r²SCAN+U gives Sr2PuCl8 [C2/m] a magnitude of the Pu spin magnetic moment with spin-orbit coupling of 3.66 μB and a spin contribution to the total magnetic moment with SOC of 3.86 μB per formula unit.